Computed values

Calculations on the reaction Rh(CO)2* → Rh(CO)* + CO* on Rh(111) with rev-vdW-DF2 yield a Rh-O separation at the saddle point for the dissociating bond of 3.14 Å, an absolute value of the transition-state imaginary frequency, frozen slab of 58 1/cm, a q$_{ads}$(TS), net Bader charge of -0.35 e and a zero-point energy correction to the forward activation energy of -0.01 eV.